Formula & Space group & Functional & Remark & Result \\
\hline
rhombohedral As1 Ca2 I1 & R$\bar{3}$m & DFT-PBEsol & - & shear modulus (VRH average) 21.15 GPa; Hill Young's modulus E$_{H}$ 52.54 GPa; elastic stiffness coefficient c$_{11}$ 69.73 GPa; elastic stiffness coefficient c$_{12}$ 20.18 GPa; elastic stiffness coefficient c$_{13}$ 19.22 GPa \\
Ba2Ag2AsP & P-6m2 & PET-MAD-S 1.6 (machine-learned potential) & - & shear modulus (VRH average) 34.34 GPa; Hill Young's modulus E$_{H}$ 84.59 GPa; elastic stiffness coefficient c$_{11}$ 112.4 GPa; elastic stiffness coefficient c$_{12}$ 33.81 GPa; elastic stiffness coefficient c$_{13}$ 27.02 GPa; elastic stiffness coefficient c$_{33}$ 80.24 GPa \\
orthorhombic Ag1 Ba1 Ca1 Zn1 & Amm2 & PET-OMAD-S (machine-learned potential) & - & shear modulus (VRH average) 9.70 GPa; Hill Young's modulus E$_{H}$ 25.76 GPa; ν (Hill average) 0.328; speed of sound (longitudinal, polycrystalline) 2.802 km/s; aggregate shear-wave velocity V$_{S}$ 1.417 km/s; Debye temperature derived from elastic moduli 152.0 K \\
monoclinic Al1 Ge1 O8 Sc3 & Cm & MACE-MPA-0+D3(BJ) (machine-learned potential) & - & shear modulus (VRH average) 51.03 GPa; Hill Young's modulus E$_{H}$ 135.4 GPa; maximum zone-centre phonon frequency ω$_{max}$ of the modelled cell 723.8 cm-1; ν (Hill average) 0.327; speed of sound (longitudinal, polycrystalline) 6.956 km/s; aggregate shear-wave velocity V$_{S}$ 3.530 km/s \\
hexagonal Co2 In3 Ta3 & P$\bar{6}$2m & MACE-MPA-0 (machine-learned potential) & - & shear modulus (VRH average) 60.66 GPa; Hill Young's modulus E$_{H}$ 161.6 GPa; elastic stiffness coefficient c$_{11}$ 242.5 GPa; elastic stiffness coefficient c$_{12}$ 130.3 GPa; elastic stiffness coefficient c$_{13}$ 122.4 GPa; elastic stiffness coefficient c$_{33}$ 210.6 GPa \\
orthorhombic Al1 Ga4 In2 P7 & Imm2 & PET-MAD-S 1.6 (machine-learned potential) & - & shear modulus (VRH average) 43.25 GPa; Hill Young's modulus E$_{H}$ 108.7 GPa; ν (Hill average) 0.256; estimated Vickers hardness (empirical correlation) 6.531 GPa; speed of sound (longitudinal, polycrystalline) 5.673 km/s; aggregate shear-wave velocity V$_{S}$ 3.247 km/s \\
rhombohedral Cd2 Hg2 Se5 Zn1 & R3m & DFT-PBEsol & - & shear modulus (VRH average) 16.13 GPa; Hill Young's modulus E$_{H}$ 43.95 GPa; elastic stiffness coefficient c$_{11}$ 77.89 GPa; elastic stiffness coefficient c$_{12}$ 41.46 GPa; elastic stiffness coefficient c$_{13}$ 38.22 GPa; elastic stiffness coefficient c$_{33}$ 88.80 GPa \\
triclinic In4 Pd7 Pt1 & P$\bar{1}$ & SevenNet-0 (machine-learned potential) & - & shear modulus (VRH average) 25.22 GPa; Hill Young's modulus E$_{H}$ 71.27 GPa; maximum zone-centre phonon frequency ω$_{max}$ of the modelled cell 173.2 cm-1; mixing enthalpy with respect to C2/m Pd$_{2}$In and C2/m Pt$_{2}$In -2.355 meV/atom; ν (Hill average) 0.413; speed of sound (longitudinal, polycrystalline) 3.878 km/s \\
monoclinic In1 P1 S1 & P2$_{1}$/m & PET-OMAD-S (machine-learned potential) & - & shear modulus (VRH average) 30.78 GPa; Hill Young's modulus E$_{H}$ 79.59 GPa; ν (Hill average) 0.293; speed of sound (longitudinal, polycrystalline) 4.623 km/s; aggregate shear-wave velocity V$_{S}$ 2.502 km/s; Debye temperature derived from elastic moduli 306.1 K \\
trigonal As1 Cl1 Se1 & P3m1 & PET-OMat-S+D3(BJ) (machine-learned potential) & - & shear modulus (VRH average) 14.48 GPa; Hill Young's modulus E$_{H}$ 36.28 GPa; elastic stiffness coefficient c$_{11}$ 77.52 GPa; elastic stiffness coefficient c$_{12}$ 20.72 GPa; elastic stiffness coefficient c$_{13}$ 10.54 GPa; elastic stiffness coefficient c$_{33}$ 23.00 GPa \\
orthorhombic Mg4 S3 Se2 Sn1 & Imm2 & DFT-PBEsol & - & shear modulus (VRH average) 40.01 GPa; Hill Young's modulus E$_{H}$ 100.2 GPa; ν (Hill average) 0.253; speed of sound (longitudinal, polycrystalline) 5.560 km/s; aggregate shear-wave velocity V$_{S}$ 3.200 km/s \\
tetragonal Al1 B1 Ga2 Sb4 & P$\bar{4}$2m & PET-OMAD-S (machine-learned potential) & - & shear modulus (VRH average) 29.47 GPa; Hill Young's modulus E$_{H}$ 75.61 GPa; elastic stiffness coefficient c$_{11}$ 87.70 GPa; elastic stiffness coefficient c$_{12}$ 44.69 GPa; elastic stiffness coefficient c$_{13}$ 43.79 GPa; elastic stiffness coefficient c$_{33}$ 82.58 GPa \\
rhombohedral In3 O6 Sc1 & R3 & SevenNet-0 (machine-learned potential) & - & shear modulus (VRH average) 56.48 GPa; Hill Young's modulus E$_{H}$ 151.2 GPa; elastic stiffness coefficient c$_{11}$ 253.8 GPa; elastic stiffness coefficient c$_{12}$ 139.5 GPa; elastic stiffness coefficient c$_{13}$ 109.6 GPa; elastic stiffness coefficient c$_{33}$ 197.0 GPa \\
ZnInF6 & R-3 & PET-MAD-S 1.6 (machine-learned potential) & - & shear modulus (VRH average) 24.22 GPa; Hill Young's modulus E$_{H}$ 56.40 GPa; elastic stiffness coefficient c$_{11}$ 53.11 GPa; elastic stiffness coefficient c$_{12}$ -3.10 GPa; elastic stiffness coefficient c$_{13}$ 25.59 GPa; elastic stiffness coefficient c$_{33}$ 76.62 GPa \\
tetragonal Ag1 Ba1 Ga2 Zn1 & I$\bar{4}$m2 & PET-MAD-S 1.6 (machine-learned potential) & - & shear modulus (VRH average) 24.75 GPa; Hill Young's modulus E$_{H}$ 64.22 GPa; elastic stiffness coefficient c$_{11}$ 95.50 GPa; elastic stiffness coefficient c$_{12}$ 20.56 GPa; elastic stiffness coefficient c$_{13}$ 43.62 GPa; elastic stiffness coefficient c$_{33}$ 68.50 GPa \\
Ba2PtAgN & P4/mmm & SevenNet-0 (machine-learned potential) & - & shear modulus (VRH average) 25.32 GPa; Hill Young's modulus E$_{H}$ 68.41 GPa; elastic stiffness coefficient c$_{11}$ 75.28 GPa; elastic stiffness coefficient c$_{12}$ 41.61 GPa; elastic stiffness coefficient c$_{13}$ 60.59 GPa; elastic stiffness coefficient c$_{33}$ 373.9 GPa \\
tetragonal Br5 Rb2 S1 Ta1 & I4mm & DFT-PBEsol & - & shear modulus (VRH average) 6.75 GPa; Hill Young's modulus E$_{H}$ 17.27 GPa; elastic stiffness coefficient c$_{11}$ 27.72 GPa; elastic stiffness coefficient c$_{12}$ 5.08 GPa; elastic stiffness coefficient c$_{13}$ 8.75 GPa \\
tetragonal Ta1 W3 & P4/nmm & SevenNet-0 (machine-learned potential) & - & shear modulus (VRH average) 29.88 GPa; Hill Young's modulus E$_{H}$ 86.31 GPa; elastic stiffness coefficient c$_{11}$ 321.6 GPa; elastic stiffness coefficient c$_{12}$ 245.8 GPa; elastic stiffness coefficient c$_{13}$ 226.1 GPa; elastic stiffness coefficient c$_{33}$ 296.4 GPa \\
rhombohedral Al3 Ga1 P1 Sb3 & R3m & optB88-vdW & - & shear modulus (VRH average) 33.03 GPa; Hill Young's modulus E$_{H}$ 82.26 GPa; maximum zone-centre phonon frequency ω$_{max}$ of the modelled cell 355.0 cm-1; mixing enthalpy with respect to P$\bar{4}$3m Ga$_{4}$Sb$_{3}$P and P$\bar{4}$3m Al$_{4}$Sb$_{3}$P 1.578 meV/atom; ν (Hill average) 0.245; estimated Vickers hardness (empirical correlation) 4.988 GPa \\
monoclinic Cu2 K2 S1 Se1 & C2/m & PET-MAD-S 1.6 (machine-learned potential) & - & shear modulus (VRH average) 26.49 GPa; Hill Young's modulus E$_{H}$ 65.16 GPa; maximum zone-centre phonon frequency ω$_{max}$ of the modelled cell 297.6 cm-1; mixing enthalpy with respect to P63/mmc KCuSe and P63/mmc KCuS 4.087 meV/atom; ν (Hill average) 0.230; speed of sound (longitudinal, polycrystalline) 4.448 km/s \\
tetragonal Ga3 La1 Pd1 & I4mm & MACE-MPA-0 (machine-learned potential) & - & shear modulus (VRH average) 31.70 GPa; Hill Young's modulus E$_{H}$ 83.47 GPa; elastic stiffness coefficient c$_{11}$ 108.5 GPa; elastic stiffness coefficient c$_{12}$ 43.52 GPa; elastic stiffness coefficient c$_{13}$ 66.25 GPa; elastic stiffness coefficient c$_{33}$ 124.6 GPa \\
orthorhombic Bi1 Nb5 & Cmmm & SevenNet-l3i5 (machine-learned potential) & doubtful: it relaxed to a cell whose proportions differ from the given one's by over 8% & shear modulus (VRH average) 17.07 GPa; Hill Young's modulus E$_{H}$ 49.41 GPa; ν (Hill average) 0.448; speed of sound (longitudinal, polycrystalline) 4.319 km/s; aggregate shear-wave velocity V$_{S}$ 1.329 km/s; Debye temperature derived from elastic moduli 168.1 K \\
trigonal Ag1 Ga3 Sc2 & P3m1 & MACE-MPA-0 (machine-learned potential) & - & shear modulus (VRH average) 44.70 GPa; Hill Young's modulus E$_{H}$ 111.4 GPa; elastic stiffness coefficient c$_{11}$ 146.2 GPa; elastic stiffness coefficient c$_{12}$ 55.27 GPa; elastic stiffness coefficient c$_{13}$ 45.61 GPa; elastic stiffness coefficient c$_{33}$ 92.85 GPa \\
rhombohedral Cd2 Ge1 O6 Zn3 & R3 & PET-OMat-S (machine-learned potential) & - & shear modulus (VRH average) 21.06 GPa; Hill Young's modulus E$_{H}$ 58.77 GPa; elastic stiffness coefficient c$_{11}$ 144.8 GPa; elastic stiffness coefficient c$_{12}$ 81.89 GPa; elastic stiffness coefficient c$_{13}$ 66.31 GPa; elastic stiffness coefficient c$_{33}$ 126.8 GPa \\
rhombohedral C1 O1 Zr2 & R3m & PET-OMAD-S (machine-learned potential) & - & shear modulus (VRH average) 97.14 GPa; Hill Young's modulus E$_{H}$ 248.6 GPa; elastic stiffness coefficient c$_{11}$ 343.4 GPa; elastic stiffness coefficient c$_{12}$ 101.7 GPa; elastic stiffness coefficient c$_{13}$ 103.5 GPa; elastic stiffness coefficient c$_{33}$ 392.4 GPa \\
rhombohedral Mg1 S1 & R3m & DFT-PBEsol & - & shear modulus (VRH average) 18.07 GPa; Hill Young's modulus E$_{H}$ 49.15 GPa; elastic stiffness coefficient c$_{11}$ 85.56 GPa; elastic stiffness coefficient c$_{12}$ 49.84 GPa; elastic stiffness coefficient c$_{13}$ 42.43 GPa \\
hexagonal Ca1 Ga1 Ge1 Rh3 & P$\bar{6}$m2 & hybrid DFT (HSE06) & - & shear modulus (VRH average) 79.17 GPa; Hill Young's modulus E$_{H}$ 200.9 GPa; elastic stiffness coefficient c$_{11}$ 220.6 GPa; elastic stiffness coefficient c$_{12}$ 74.74 GPa; elastic stiffness coefficient c$_{13}$ 108.9 GPa; elastic stiffness coefficient c$_{33}$ 311.9 GPa \\
cubic As1 Ba1 O3 & Fm$\bar{3}$m & SevenNet-l3i5 (machine-learned potential) & - & shear modulus (VRH average) 53.81 GPa; Hill Young's modulus E$_{H}$ 140.3 GPa; ν (Hill average) 0.303; speed of sound (longitudinal, polycrystalline) 5.499 km/s; aggregate shear-wave velocity V$_{S}$ 2.922 km/s; Debye temperature derived from elastic moduli 406.1 K \\
Y4ZrTa3As4 & C2/m & DFT-PBEsol & - & shear modulus (VRH average) 61.34 GPa; Hill Young's modulus E$_{H}$ 156.7 GPa; maximum zone-centre phonon frequency ω$_{max}$ of the modelled cell 250.9 cm-1; ν (Hill average) 0.277; speed of sound (longitudinal, polycrystalline) 4.748 km/s; aggregate shear-wave velocity V$_{S}$ 2.637 km/s \\
tetragonal Cd1 Pt2 Sr1 Zn1 & I$\bar{4}$m2 & PET-OMAD-S (machine-learned potential) & - & shear modulus (VRH average) 23.24 GPa; Hill Young's modulus E$_{H}$ 64.33 GPa; elastic stiffness coefficient c$_{11}$ 111.0 GPa; elastic stiffness coefficient c$_{12}$ 67.04 GPa; elastic stiffness coefficient c$_{13}$ 88.93 GPa; elastic stiffness coefficient c$_{33}$ 151.4 GPa \\
tetragonal Cd1 Ge1 S4 Zn1 & I$\bar{4}$ & PET-OMat-S+D3(BJ) (machine-learned potential) & - & shear modulus (VRH average) 24.10 GPa; Hill Young's modulus E$_{H}$ 60.92 GPa; elastic stiffness coefficient c$_{11}$ 64.12 GPa; elastic stiffness coefficient c$_{12}$ 35.48 GPa; elastic stiffness coefficient c$_{13}$ 32.94 GPa; elastic stiffness coefficient c$_{33}$ 57.10 GPa \\
rhombohedral As1 K1 Li2 & R3m & BLYP & - & shear modulus (VRH average) 11.12 GPa; Hill Young's modulus E$_{H}$ 28.03 GPa; elastic stiffness coefficient c$_{11}$ 57.05 GPa; elastic stiffness coefficient c$_{12}$ 10.20 GPa; elastic stiffness coefficient c$_{13}$ 0.60 GPa \\